Simulation summary

At the r2SCAN meta-GGA level, Ta2Nb4In3C3 (C2/c, No. 15) shows a states at the Fermi level per eV per atom of its element (Ta 5d) of 0.61, a states at the Fermi level per eV per atom of its element (Nb 4d) of 0.76, a states at the Fermi level per eV per atom of its element (In 5s) of 0.004, a states at the Fermi level per eV per atom of its element (In 5p) of 0.13 and a states at the Fermi level per eV per atom of its element (C 2p) of 0.063.
At the r2SCAN meta-GGA level, Ca8IrBi2 (C2/m) shows a states at the Fermi level per eV per atom of its element (Ca 3d) of 0.33, a states at the Fermi level per eV per atom of its element (Ir 5d) of 0.14, a states at the Fermi level per eV per atom of its element (Bi 6s) of 0.008 and a states at the Fermi level per eV per atom of its element (Bi 6p) of 0.14.
According to r2SCAN+rVV10, Tl3Bi2MnSe6 (C2/m) has a states at the Fermi level per eV per atom of its element (Tl 6s) of 0.14, a states at the Fermi level per eV per atom of its element (Tl 6p) of 0.055, a states at the Fermi level per eV per atom of its element (Bi 6s) of 0.029, a states at the Fermi level per eV per atom of its element (Bi 6p) of 0.053, a states at the Fermi level per eV per atom of its element (Mn 3d) of 0.52 and a states at the Fermi level per eV per atom of its element (Se 4p) of 0.40.
At the r2SCAN meta-GGA level, Pt5Ge (P-1, No. 2) shows a states at the Fermi level per eV per atom of its element (Pt 5d) of 0.79, a states at the Fermi level per eV per atom of its element (Ge 4s) of 0.14 and a states at the Fermi level per eV per atom of its element (Ge 4p) of 0.17.
According to r2SCAN+rVV10, ScTi2Te4 (C2/m, No. 12) has a states at the Fermi level per eV per atom of its element (Sc 3d) of 0.55, a states at the Fermi level per eV per atom of its element (Ti 3d) of 0.97, a states at the Fermi level per eV per atom of its element (Te 5s) of 0.003 and a states at the Fermi level per eV per atom of its element (Te 5p) of 0.048.
At the r2SCAN meta-GGA level, La2RhAu3Zn4 (P-4m2, No. 115) shows a states at the Fermi level per eV per atom of its element (La 5d) of 0.98, a states at the Fermi level per eV per atom of its element (La 4f) of 0.13, a states at the Fermi level per eV per atom of its element (Rh 4d) of 0.37, a states at the Fermi level per eV per atom of its element (Au 5d) of 0.067 and a states at the Fermi level per eV per atom of its element (Zn 3d) of 0.009.
At the r2SCAN meta-GGA level, Pd8Se (P-62m, No. 189) shows a states at the Fermi level per eV per atom of its element (Pd 4d) of 1.13 and a states at the Fermi level per eV per atom of its element (Se 4p) of 0.35.
According to r2SCAN meta-GGA, La2Ir3AgAs4 (P-4m2) has a states at the Fermi level per eV per atom of its element (La 5d) of 0.37, a states at the Fermi level per eV per atom of its element (La 4f) of 0.10, a states at the Fermi level per eV per atom of its element (Ir 5d) of 0.63, a states at the Fermi level per eV per atom of its element (Ag 4d) of 0.11, a states at the Fermi level per eV per atom of its element (As 4s) of 0.048 and a states at the Fermi level per eV per atom of its element (As 4p) of 0.27.
According to r2SCAN meta-GGA, ZrV2Pd9 (R-3m, No. 166) has a states at the Fermi level per eV per atom of its element (Zr 4d) of 0.28, a states at the Fermi level per eV per atom of its element (V 3d) of 1.81 and a states at the Fermi level per eV per atom of its element (Pd 4d) of 0.21.
At the r2SCAN meta-GGA level, NiIrSi (Pnma, No. 62) shows a states at the Fermi level per eV per atom of its element (Ni 3d) of 0.93, a states at the Fermi level per eV per atom of its element (Ir 5d) of 0.67 and a states at the Fermi level per eV per atom of its element (Si 3p) of 0.22.
At the r2SCAN meta-GGA level, CaPt3Si2 (C2/m, No. 12) shows a states at the Fermi level per eV per atom of its element (Ca 3d) of 0.24, a states at the Fermi level per eV per atom of its element (Pt 5d) of 0.27 and a states at the Fermi level per eV per atom of its element (Si 3p) of 0.33.
According to r2SCAN meta-GGA, IrAuB (Fddd, No. 70) has a states at the Fermi level per eV per atom of its element (Ir 5d) of 0.26, a states at the Fermi level per eV per atom of its element (Au 5d) of 0.057 and a states at the Fermi level per eV per atom of its element (B 2p) of 0.13.